First-principles data

crystal & symmetry & case & expt. & functional & remark & result \\
\hline
Zn2SSe & P-4m2 & neutral S vacancy, under -1% of biaxial strain in the (001) plane, 32-atom cell & - & GGA-PBE & - & calculated max. energy gap near E$_F$ 1.869 eV; calculated gap between the highest occupied and lowest unoccupied levels 1.869 eV \\
tetragonal Mg$_4$CdS$_5$ & #119 & (100)-oriented surface, 6.0 Å film & - & PET-OMAD-S+D3(BJ) (machine-learned potential) & - & surface formation energy 0.8 J/m² \\
monoclinic TiPt$_3$Si$_4$ & #6 & - & - & r²SCAN & - & lattice parameter along the a axis 5.545 Å; cell parameter along the b axis 3.567 Å; length of lattice vector c 6.193 Å \\
L10 FePt & P4/mmm & - & a = 2.72, c = 3.72 Å (tetragonal, primitive tetragonal cell, X-ray powder diffraction); FePt (tetraferroplatinum, P4/mmm): density = 15.07 g/cm³ & GGA-PBEsol & - & lattice parameter along the a axis 2.684 Å; length of lattice vector c 3.720 Å; mass density 15.55 g cm⁻³; average nearest-neighbor distance 2.657 Å; shortest interatomic contact 2.657 Å \\
TaWC & P3m1 & neutral Ta vacancy, 27-atom cell, from the pure elements & - & r2SCAN+SOC & doubtful: it includes the strain energy of another functional's geometry & E$_f$ 4.0 eV \\
cubic CaMgGe & #216 & (110)-oriented surface, 19.2 Å film & - & r²SCAN & - & calculated VBM–CBM gap 0.8 eV \\
rock-salt ZnO & Fm-3m & (110) surface, 9.0 Å film & ZnO (P63mc): work function = 4.6 eV & GGA-PBEsol & - & work function φ 5.2 eV \\
diaspore (HAlO$_2$) & #62 & (010)-oriented surface, 7.1 Å film & - & WC & - & calculated VBM–CBM gap 4.0 eV \\
trigonal Sc$_2$InN$_3$ & #164 & (10-10)-oriented surface, 11.2 Å film & - & GGA-PBEsol & - & calculated VBM–CBM gap 0.3 eV \\
zinc-blende SiGe & F-43m & (110) surface, 7.9 Å film, hydrogen-capped & - & HSE06@PBE & - & ionization potential 5.0 eV \\
willemite-II silicon nitride & - & neutral interstitial H atom, 28-atom cell, N-rich & - & GGA-PBE & - & E$_f$ 3.2 eV \\
mitrofanovite Pt3Te4 & R-3m & neutral Pt vacancy (next to 6 Te), 28-atom cell & - & GGA-PBEsol & - & D(E) averaged from about 0.4 eV below to about 0.4 eV above E$_F$ 0.482 states/eV per atom \\
rhombohedral In$_2$NAs & #160 & (11-20)-oriented surface, 7.7 Å film & - & r²SCAN & - & E$_{vac}$ − E$_{CBM}$ 4.5 eV \\
orthorhombic SnHf$_2$SiO$_8$ & #44 & - & - & r²SCAN & - & volume per atom 11 Å^3/atom \\
ZrTiN2 & P-6m2 & (11-20) surface, 7.6 Å film & - & DFT-LDA & - & work function φ 3.8 eV \\
trigonal TaSnSe$_4$ & #164 & neutral antisite Se on the Sn sublattice, 24-atom cell & - & PBE+D3(BJ) & - & average outward relaxation of the first-neighbor shell around the defect -0.037 Å; largest displacement of a host atom 0.041 Å \\